Task: estimate the r²SCAN result for the Mg_Cu-O_i pair in Cu (Fm-3m, cubic) (4.07 Å pair in a 108-site cell, 1 host atom common to both first shells, O–Cu coordination number 6).
Answer: minimum O-Cu distance 1.95 Å